r2SCAN meta-GGA run on Cr3W2 (C2/m) finished: mean distance from the Cr site to its first shell of neighbours = 2.715 Å
r2SCAN meta-GGA run on CrN2Ta2W (P21/m) finished: mean distance from the Cr site to its first shell of neighbours = 2.098 Å